formula, symmetry, system, expt., method, result
Ga3PAs2, P3m1, +1% biaxial strain in the (0001) plane, -, PBE, frequency of the lowest Γ-point optical mode (negative values denote imaginary frequencies) 56.44 cm⁻¹
trigonal BiSbTe2, No. 156, -, -, PBE+D3(BJ), frequency of the lowest Γ-point optical mode (negative values denote imaginary frequencies) 21.77 cm⁻¹
tetragonal Al2AgCo, No. 123, uniaxial strain ε = -1% along [001], -, MACE-MPA-0 (machine-learned potential), frequency of the lowest Γ-point optical mode (negative values denote imaginary frequencies) 86.18 cm⁻¹
trigonal ordered Ge0.75Si0.25, No. 164, (11-20) plane strained biaxially by -1%, -, PET-OMAD-S (machine-learned potential), frequency of the lowest Γ-point optical mode (negative values denote imaginary frequencies) 49.91 cm⁻¹
rhombohedral antimony telluride (Sb2Te3), No. 166, uniaxial strain ε = -1.5% along [11-20], -, PBE+D3(BJ), frequency of the lowest Γ-point optical mode (negative values denote imaginary frequencies) 51.86 cm⁻¹
orthorhombic GeHf2O6, No. 21, -, -, MACE-MPA-0+D3(BJ) (machine-learned potential), frequency of the lowest Γ-point optical mode (negative values denote imaginary frequencies) -78.16 cm⁻¹
tetragonal AlZn2V, No. 123, (100) plane strained biaxially by -2%, -, PBE, frequency of the lowest Γ-point optical mode (negative values denote imaginary frequencies) 168.0 cm⁻¹
BaNb2O6, P4/mmm, -, -, MACE-MPA-0 (machine-learned potential), frequency of the lowest Γ-point optical mode (negative values denote imaginary frequencies) -186.1 cm⁻¹
tetragonal lithium indium oxide (LiInO2), No. 129, -, -, SevenNet-0+D3(BJ) (machine-learned potential), frequency of the lowest Γ-point optical mode (negative values denote imaginary frequencies) 53.41 cm⁻¹
trigonal SrAs2O6, No. 162, at p = 8 GPa, -, LDA, frequency of the lowest Γ-point optical mode (negative values denote imaginary frequencies) 157.1 cm⁻¹
elpasolite dipotassium sodium hexafluoroaluminate, -, (111) plane strained biaxially by +2%, "unstrained K2NaAlF6 (elpasolite, Fm-3m): refractive index = 1.376 (at 589 nm)", r²SCAN, "frequency of the lowest Γ-point optical mode (negative values denote imaginary frequencies) 48.75 cm⁻¹; relative permittivity εr (electronic contribution, averaged over directions) 1.931; mean long-wavelength refractive index 1.389; birefringence (ne − no) 0.000"
wurtzite aluminum antimonide, -, -, -, PBE, frequency of the lowest Γ-point optical mode (negative values denote imaginary frequencies) 47.51 cm⁻¹
orthorhombic CuNi4Co2Fe, No. 25, -, -, EAM (force field), frequency of the lowest Γ-point optical mode (negative values denote imaginary frequencies) 148.0 cm⁻¹
monoclinic VTiTa2Si4, No. 10, -, -, PET-OMat-S (machine-learned potential), frequency of the lowest Γ-point optical mode (negative values denote imaginary frequencies) -34.55 cm⁻¹
L10 PdPt, -, (001) plane strained biaxially by -1%, -, MACE-MPA-0 (machine-learned potential), frequency of the lowest Γ-point optical mode (negative values denote imaginary frequencies) 124.5 cm⁻¹
orthorhombic SiSe2, Ibam, -, -, PBE+D3(BJ), "frequency of the lowest Γ-point optical mode (negative values denote imaginary frequencies) 55.97 cm⁻¹; relative permittivity εr (electronic contribution, averaged over directions) 5.586"
tetragonal Al2GaIn3Sb6, No. 115, (001) plane strained biaxially by +2%, -, PBEsol, frequency of the lowest Γ-point optical mode (negative values denote imaginary frequencies) 34.57 cm⁻¹
Ga2AlAs3, P3m1, -, -, GFN1-xTB (tight binding), frequency of the lowest Γ-point optical mode (negative values denote imaginary frequencies) 42.80 cm⁻¹
tetragonal Nb2TaK3O9, No. 99, -, -, MACE-MPA-0 (machine-learned potential), frequency of the lowest Γ-point optical mode (negative values denote imaginary frequencies) -129.6 cm⁻¹
Sn3Se2Te, P-3m1, +1.5% biaxial strain in the (0001) plane, -, SevenNet-0 (machine-learned potential), frequency of the lowest Γ-point optical mode (negative values denote imaginary frequencies) -47.38 cm⁻¹
rhombohedral K4AsF, No. 166, -, -, PET-MAD-S 1.6 (machine-learned potential), frequency of the lowest Γ-point optical mode (negative values denote imaginary frequencies) -97.13 cm⁻¹
rhombohedral ordered Sc0.5In0.5N, No. 166, -, -, PET-MAD-S 1.6 (machine-learned potential), frequency of the lowest Γ-point optical mode (negative values denote imaginary frequencies) 155.7 cm⁻¹
WSSe, -, "two-dimensional (2D) nanosheet, +1.6% equibiaxial in-plane strain", -, Stillinger-Weber (force field), frequency of the lowest Γ-point optical mode (negative values denote imaginary frequencies) 200.9 cm⁻¹
PbSiO3, Pm-3m, -1.6% biaxial strain in the (111) plane, "unstrained PbSiO3 (alamosite, P2/c): size of the birefringence = 0.021 (single crystal, at 589 nm); unstrained PbSiO3 (monoclinic): refractive index = 1.961 (at 589 nm, anisotropic crystal)", PBE, "frequency of the lowest Γ-point optical mode (negative values denote imaginary frequencies) 130.7 cm⁻¹; relative permittivity εr (electronic contribution, averaged over directions) 5.912; mean long-wavelength refractive index 2.431; birefringence (ne − no) -0.001"
trigonal AlGa5N6, No. 157, -, -, PBE, "frequency of the lowest Γ-point optical mode (negative values denote imaginary frequencies) 144.2 cm⁻¹; relative permittivity εr (electronic contribution, averaged over directions) 5.700; mean long-wavelength refractive index 2.388; birefringence (ne − no) 0.038"
orthorhombic AlGaNSb, No. 25, -, -, PBEsol, frequency of the lowest Γ-point optical mode (negative values denote imaginary frequencies) 99.10 cm⁻¹
HfTe2, Fd-3m, -, -, PET-OMAD-S (machine-learned potential), frequency of the lowest Γ-point optical mode (negative values denote imaginary frequencies) 51.86 cm⁻¹
tetragonal ordered CoGa0.5Al0.5, No. 123, (110) plane strained biaxially by +2%, -, PBE, frequency of the lowest Γ-point optical mode (negative values denote imaginary frequencies) 159.2 cm⁻¹
hexagonal scandium nitride (ScN), No. 186, at the lattice parameters of InN, -, PET-OMat-S (machine-learned potential), frequency of the lowest Γ-point optical mode (negative values denote imaginary frequencies) 172.2 cm⁻¹
trigonal ordered ZnS0.5Se0.5, No. 156, -, -, MACE-MPA-0 (machine-learned potential), frequency of the lowest Γ-point optical mode (negative values denote imaginary frequencies) 62.98 cm⁻¹
orthorhombic Ti2MgBaO6, No. 25, -, -, MACE-MPA-0+D3(BJ) (machine-learned potential), frequency of the lowest Γ-point optical mode (negative values denote imaginary frequencies) 124.7 cm⁻¹
rhombohedral AgNi, No. 166, -, -, SevenNet-0 (machine-learned potential), frequency of the lowest Γ-point optical mode (negative values denote imaginary frequencies) 94.73 cm⁻¹